DFT results

cubic lead(II) zirconate (Pm-3m), Pm-3m starting model
functional: r2SCAN+rVV10
ΔE (vs. I4/m phase): -23.45 meV per atom

tetragonal Sr2ZrTiO6 (P4mm)
functional: PBEsol
ΔE (vs. I4/m phase): 32.84 meV per atom